Computed values

Zn8S4Se3Te (P3m1), neutral V_S (site 3 of 4), simulation box of 48 atoms / HSE06 hybrid DFT / calculated maximum gap around the Fermi energy 1.207 eV / calculated E_LUMO − E_HOMO 1.207 eV
MgLaIrSi2 (I-4m2) / MACE-MPA-0 (machine-learned potential) / wavenumber of the lowest-lying optical phonon at the Brillouin zone centre (negative if imaginary) 91.72 cm-1
L21 TaCo2Al, Cu_Al, site fraction 1/8 / PBEsol+DMFT / max. long-lived d moment (PM state) 0.493 μB / maximum short-time (τ = 0) d-shell moment 1.457 μB
BaRu2BP (I4mm), neutral Ru_P, simulation box of 25 atoms / GGA-PBEsol / density of electronic states g(E) within roughly 0.4 eV on either side of the Fermi level 0.581 states/eV per atom
Ag5Cu4 (P31m), Cd substituting for Ag (next to 8 Ag and 4 Cu), 20% Cd / r2SCAN meta-GGA / density of electronic states g(E) within roughly 0.4 eV on either side of the Fermi level 0.271 states/eV per atom
Mg-La-Y compound Mg2LaY2 (Cmcm), (001) slab, film 8.2 angstroms in thickness / r²SCAN+SOC / WF 3.40 eV
Ti-Sn compound Ti5Sn3 (P63/mcm), Rh_Ti (8-fold site), site fraction 1/20 / GGA-PBEsol / density of electronic states g(E) within roughly 0.4 eV on either side of the Fermi level 0.966 states/eV per atom
Mn-Au-Ga compound MnAu2Ga (Fm-3m), (110) slab, film 4.5 angstroms in thickness / WC (remark: doubtful) / spin polarisation of the electronic states near the Fermi level -8.36 %
Ta-V-Ru-Al compound TaVRuAl (F-43m), neutral v_Ta, simulation box of 32 atoms / r2SCAN meta-GGA / average outward movement of the atoms coordinating the defect site -0.121 Å / largest host-atom relaxation distance 0.317 Å
VW8 (I4/mmm), (110) surface, 13.3 Å film / HSE06 hybrid DFT (remark: doubtful: it includes the strain energy of another functional's geometry) / surface energy per unit area 3.72 J/m2
Sr-Ca-Mg compound SrCa2Mg9 (R-3m), neutral Sr_Mg (site 2 of 3), simulation box of 48 atoms / HISS / density of electronic states g(E) within roughly 0.4 eV on either side of the Fermi level 0.491 states/eV per atom
SiO2 (P1), C_O (site 3 of 8), site fraction 1/32 / HSE06 hybrid DFT / calculated E_LUMO − E_HOMO 4.091 eV / total spin moment per cell 2 μB / maximum local spin moment 1.032 μB
CsNaHgTe2 (cesium sodium mercury telluride) (I-4m2), (100) slab, film 11.9 angstroms in thickness / HSE06 hybrid DFT / ionization energy 4.66 eV
Ru-Co-Al compound RuCo2Al3 (P4/mmm), (110) slab, film 8.2 angstroms in thickness / MACE-MPA-0 (machine-learned potential) / surface energy per unit area 2.08 J/m2
Mn-Co compound MnCo2 (Cmcm) / MEAM (force field) / bulk modulus K 183 GPa
Ag-Cu compound Ag3Cu7 (R-3m), Mg_Ag (next to 9 Ag and 3 Cu), x_Mg = 11.1% / GGA-PBEsol / density of electronic states g(E) within roughly 0.4 eV on either side of the Fermi level 0.296 states/eV per atom